DFT results

We ran r2SCAN on the hexagonal MnPdSi (20-21) surface in P-62m, #189 (MnSi-terminated, with MnPd₂Si beneath) and found that its E_vac − E_F is 4.6 eV.
When a neutral vacancy on the selenium sublattice in monoclinic HfSe₃ in P2₁/m, #11 (site 2e at 0.05 0.25 0.83, Se-rich) is calculated with r2SCAN+rVV10, the ΔE_f is 0.5 eV.
We ran r2SCAN+rVV10 on the monoclinic Rb₃BP₂ (001) surface in C2/c, #15 (Rb-terminated, with P beneath) and found that its empty surface state depth below E_C is 0.49 eV and its mean of the two principal surface stresses (tension positive) is 0.2 N/m.
When Fe on Sb's site in SbO(AsO4) in P212121 is calculated with r2SCAN with HSE06 band edges, the unpaired electron number in the q = +1 state is 4, the unpaired electron number in the q = 0 state is 3 and the unpaired electron number in the q = -2 state is 5.
When the (100) surface of Mg2ZnSeS2 in Cmc21 (ending in ZnSe over S and, on the other side, ending in S over Mg) is calculated with r2SCAN, the mean specific surface energy is 0.49 J/m^2 and the directionally averaged mean tensile surface stress f is 0.1 N/m.
When the monoclinic CuMnTe₄ (001) surface in P2/m, #10 (terminated by a half-occupied layer of Te, with Cu beneath and, on the other side, terminated by a half-occupied layer of Te, with Te and Mn beneath) is calculated with r2SCAN+rVV10, the mean specific surface energy is 0.56 J/m^2 and the directionally averaged mean tensile surface stress f is 0.2 N/m.
When Sr6RhAu in C2/m is calculated with r2SCAN+rVV10, the V/N is 43 Å3/atom.
We ran r2SCAN+rVV10 on the (001) surface of BeSiSb2 in I-42d (ending in half a plane of BeSi over 2 Sb, from the bulk band edges) and found that its VBM depth below vacuum is 4.7 eV.
We ran r2SCAN on a neutral vacancy on the rhodium sublattice in hexagonal CaRh₃B₂ in P6/mmm, #191 (Rh-rich) and found that its formation energy of the unrelaxed defect is 3.24 eV and its change in net magnetisation is 0.0 μ_B.
When the trigonal Rb₃Sb₂Br₉ (10-10) surface in P-3m1, #164 (terminated by a half-occupied layer of RbBr, with 2 Br beneath, from the bulk band edges) is calculated with r2SCAN+rVV10, the electron affinity (EA) is 3.5 eV.
We ran r2SCAN with HSE06 band edges on interstitial Ti in PdTiO4 in I41md (remark: further charges may be stable) and found that its ZPL (h⁺ capture at q = +2) is 1.32 eV, its d_FC (hole capture, initial charge state +2) is 0.48 eV, its mean phonon energy E_ph for capture of a hole by the +2 charge state is 40 meV, its S (Huang–Rhys, lower bound) for h⁺ capture at q = +2 is 11.8, its ΔE_b (classical, nonradiative hole capture, q = +2) is 0.37 eV and its luminescence band maximum for radiative capture of a hole by the defect with charge +2 is 0.84 eV.
We ran r2SCAN with HSE06 band edges on a native tantalum interstitial in β-TaON in P2₁/c, #14 (remark: further charges may be stable) and found that its ZPL (h⁺ capture at q = +3) is 1.56 eV, its d_FC (hole capture, initial charge state +3) is 0.44 eV, its mean phonon energy E_ph for capture of a hole by the +3 charge state is 67 meV, its S (Huang–Rhys, lower bound) for h⁺ capture at q = +3 is 6.5, its ΔE_b (classical, nonradiative hole capture, q = +3) is 0.72 eV and its luminescence band maximum for radiative capture of a hole by the defect with charge +3 is 1.12 eV.
When the monoclinic TiTa₅C₄ (001) surface in C2/m, #12 (terminated by a half-occupied layer of Ta, with Ta and C beneath) is calculated with r2SCAN, the surface energy γ is 3.1 J/m^2.
We ran r2SCAN on the orthorhombic Li₂MgBr₄ (010) surface in Cmmm, #65 (terminated by a half-occupied layer of MgBr₂, with Br beneath) and found that its perpendicular relaxation of the outermost bromine atoms away from the slab's central plane is 0.04 Å and its perpendicular relaxation of the outermost magnesium atoms away from the slab's central plane is -0.28 Å.
When the (100) surface of Gd3Co2Ge4 in C2/m (ending in half a plane of Gd over Ge) is calculated with r2SCAN, the surface energy γ is 1.2 J/m^2.
We ran r2SCAN on the hexagonal YAuSn (0001) surface in P6₃mc, #186 (terminated by a half-occupied layer of Y, with Au beneath and, on the other side, terminated by a half-occupied layer of Y, with Sn beneath) and found that its mean specific surface energy is 1.31 J/m^2 and its directionally averaged mean tensile surface stress f is 0.5 N/m.